First-principles data

Calculations on orthorhombic ZnCd₂Se₂S (Cmc2₁) with r²SCAN+rVV10 yield an elastic shear modulus of 19 GPa and an E of 52 GPa.
With r²SCAN+rVV10, we obtain for cubic In₄C₃ (I4̄3d) a cell volume per atom of 19.0 Å³ per atom.
Calculations on the (121) surface of SrRuO3 (Pnma) with r2SCAN yield a γ_surf of 1.39 J/m^2.
Calculations on HfZr4N5 (I4/m) with r2SCAN yield a particle elongation (Gibbs–Wulff construction) of 1, a flatness of the equilibrium crystal shape of 1, a weighted surface energy of the Wulff shape of 1.586 J/m^2, a formation energy of a 5-nanometer particle of -1.753 eV/atom and a sphericity of the equilibrium crystal shape of 0.81.
Calculations on rhombohedral CuGeSbTe (R3m) with r²SCAN+rVV10 yield a formation energy from the elements of -0.02 eV/atom.
With r2SCAN, we obtain for cubic Ga₁₅Cu₃₂Sc₁₆Ge (Im3̄m) a bulk modulus B of 120 GPa.
Calculations on monoclinic B₂C₁₈O₄F₁₂ (P2₁/c) with r2SCAN yield a volumetric mass density of 2.08 g/cm3, a signed distance to the hull of all other phases (positive above) of 222 meV/atom and a cohesive energy of 5.85 eV/atom.
With the study of a defect in DD-RSH-CAM (with r²SCAN+rVV10's lattice and size correction), we obtain for interstitial Al in Cd3BeTe4 (P-43m) a donor ionisation energy EC − ED calculated with DD-RSH-CAM of 0.20 eV, a defect acceptor ionization energy EA − EV from DD-RSH-CAM of 2.30 eV and a depth of the deepest CTL from the closest band edge (DD-RSH-CAM functional) of 0.94 eV.
With r2SCAN, we obtain for a neutral hafnium monovacancy in monoclinic HfCu₂Ba₂S₅ (C2/m) (at the Hf-rich extreme) a ΔEf of 6.07 eV.
Calculations on rhombohedral Co₄MnVSi₂ (R3̄m) with r2SCAN yield a volumetric mass density of 7.46 g/cm3, a signed distance to the hull of all other phases (positive above) of 8 meV/atom, a cohesive energy of 5.01 eV/atom and a N(EF) of 0.43 per eV per atom.
With r2SCAN, we obtain for Sc4TeS2 (R-3m) a surface energy γ of the lowest-energy face in its most stable termination of 0.65 J/m^2 and a work function Φ for the most stable facet and termination of 3.13 eV.
With r2SCAN, we obtain for olivine-type beryllium aluminate a volumetric mass density of 3.71 g/cm3, a signed distance to the hull of all other phases (positive above) of -16 meV/atom and a cohesive energy of 6.42 eV/atom. In experiments on BeAl2O4 (Pnma), the density is 3.71 g/cm³ (chrysoberyl).